DFT results

| compound | symmetry | case | theory | remark | ¹²¹Sb quadrupolar coupling constant C_Q [MHz] | net unpaired spin inside the atomic Voronoi polyhedron [electrons] |
|---|---|---|---|---|---|---|
| diamond-cubic germanium | Fd-3m, #227 | Sb_Ge-V_Ge associate, at the measured lattice, charge -1, spin 1, about C3v symmetry, nucleus: Sb with 3 Ge at 2.66 Å, part of the defect, 3.36 Å from the atom with the most spin | r²SCAN on HSE06 geometries | the ground state is unsure; probably depends on the cell's size | 95.9 | 0.004 |